Formula	Space group	System	Theory	Energy relative to the unstrained structure [meV/atom]	Axial stress under uniaxial loading (tensile positive) [GPa]
V4O9	Pnma, #62	+1.5% uniaxial strain along [010]	MACE-MPA-0 (machine-learned potential)	0.948	1.565